With r²SCAN, we obtain for BiFeO$_6$RuTi in R3, No. 146 a largest spin moment on one atom of 3.863 μB.
Calculations on the (10$\bar{1}$0) surface plane of wurtzite zinc oxide (11.4 Å slab) with HSE06@PBE yield an electron affinity of 4.86 eV. When the (10-10) surface of ZnO (P63mc) is measured, the electron affinity is 4.6 eV (single crystal, (10-10) face, sputtered and annealed, extrapolated to time zero after annealing, ARUPS).
Calculations on beta-silicon nitride with HSEsol yield a calculated band gap of 5.68 eV. Experimentally, Si3N4 (amorphous) has a band gap of 5.0 eV (approximate value).
Calculations on Al$_2$AsO$_8$P in I$\bar{4}$, No. 82 with MACE-MPA-0+D3(BJ) (machine-learned potential) yield an elastic Debye temperature of 363.0 K.
With r²SCAN, we obtain for Cd$_2$O$_6$SnTi in R3, No. 146 a lattice constant a of 5.387 Å and a lattice constant c of 14.96 Å.
With MS2, we obtain for AgNaSc$_2$Se$_2$Te$_2$ in P4/mmm, No. 123 (remark: doubtful: it includes the strain energy of another functional's geometry) a formation energy of -1.05 eV per atom.
With rev-vdW-DF2, we obtain for a free-standing 2D crystal of GaSe (gallium selenide) in C2/m, No. 12 (2L) an electron effective mass of 0.32 electron masses.
Calculations on neutral In on the Al site (InAl) in AlInO$_3$ in P6$_3$/mmc, No. 194 (simulation box of 30 atoms) with HSE06@PBE yield a calculated widest gap near the Fermi level of 3.849 eV and a calculated gap between filled and empty levels of 3.849 eV.